DFT results

A neutral Se monovacancy (v_Se) (next to 3 Mn and 1 V) in monoclinic VMn₂Se₃ [Pm] (24 atoms per supercell) was studied in r²SCAN+rVV10, where its net spin magnetic moment per cell equals 0.001 Bohr magnetons and its maximum atom-resolved spin moment equals 4.076 Bohr magnetons.

Within PBEsol, rhombohedral Cs₄ZnAs₂ [R3̄m] is found to have an elastic stiffness coefficient c13 of 6.05 GPa, an elastic stiffness coefficient c33 of 31.28 GPa, an elastic stiffness coefficient c44 of 3.90 GPa, a Poisson's ratio (Voigt–Reuss–Hill average) of 0.302, a longitudinal sound speed in the polycrystalline material of 2.293 km/s and a transverse acoustic velocity v_T in polycrystalline form of 1.220 km/s.

Within PBEsol, rhombohedral Ta₃C₂(112̄0) [R3̄m] (7.8 Å slab) is found to have a calculated energy gap of 0.00 eV.

tetragonal Nb₂IrSi₂ [P4/mbm] was studied in LDA, where its near-Fermi-level density of states (DOS, window half-width ≈ 0.2 eV) equals 0.843 states/eV per atom.

A neutral Pt-on-Y antisite defect (Pt_Y) (6-fold site) in orthorhombic Y₂Pt₅Cu₅ [Pmmm] (supercell size: 24 atoms, reference: pure elements) was studied in r2SCAN, where its formation enthalpy equals 3.63 eV.

Within PBEsol, trigonal Ca₂MgO₃ [P3̄m1] is found to have a ΔH_f of -2.89 eV atom⁻¹.

orthorhombic Ru₂PdNi₃GeSi₂ [Amm2] was studied in PBEsol, where its near-Fermi-level density of states (DOS, window half-width ≈ 0.4 eV) equals 0.588 states/eV per atom and its alloy formation enthalpy from the P6̄2m parent compounds Pd₃Ni₃GeSi₂ and Ru₃Ni₃GeSi₂ equals 22.55 meV atom⁻¹.

Within rev-vdW-DF2, hexagonal TaCu₂(112̄0) [P6/mmm] (6.3 Å slab) is found to have a vacuum work function of 5.16 eV.

tetragonal TaGa₂Al(100) [I4/mmm] (15.2 Å slab) was studied in PBEsol, where its calculated energy gap equals 0.00 eV.

tetragonal Zr₂TiNi [P4mm] was studied in AM05, where its lowest optical phonon frequency at Γ (imaginary shown as negative) equals 117.8 cm^-1.

A neutral interstitial Li atom (Liᵢ) in cubic TiSiO₄ [F4̄3m] (24 atoms per supercell) was studied in r2SCAN, where its net spin magnetic moment per cell equals 1 Bohr magnetons and its maximum atom-resolved spin moment equals 0.190 Bohr magnetons.

orthorhombic Sr₄Al₃Ga₃ [Amm2] was studied in SG4, where its ΔH_f equals -0.30 eV atom⁻¹.

trigonal Eu₂O₂S(101̄1) [P3̄m1] (8.9 Å slab) was studied in r2SCAN, where its near-Fermi-level density of states (DOS, window half-width ≈ 0.2 eV) equals 0.641 states/eV per atom, its degree of spin polarisation around E_F equals 99.97 % and its maximum atom-resolved spin moment equals 6.169 Bohr magnetons.

Within r2SCAN, orthorhombic BAl₃Sb₂As₂ [Cmm2] is found to have an a of 8.046 Å, a unit-cell edge length b of 8.117 Å, a lattice constant c of 5.724 Å, a crystallographic density D_x of 4.310 g/cm3, a nearest-neighbor distance averaged over all atoms of 2.345 Å and an Al–neighbour distance averaged over the 4 closest atoms of 2.554 Å.

Within r2SCAN, the (110) surface of TiNbO4 [I41md] (7.1 Å film) is found to have a nearest-neighbor distance averaged over all atoms of 1.896 Å, a height difference between the highest and lowest nuclei in the film of 6.678 Å and a shortest interatomic contact of 1.818 Å.

Within r2SCAN, tetragonal BaGaAlS₄ [P4/nbm] is found to have a direction-averaged hole mass m_h (harmonic mean) of 0.768 mₑ, a modulus of rigidity (Hill average) of 20.20 GPa, an aggregate Young's modulus Y (VRH) of 50.86 GPa, an elastic stiffness coefficient c11 of 59.66 GPa, an elastic stiffness coefficient c12 of 17.62 GPa and an elastic stiffness coefficient c13 of 16.98 GPa.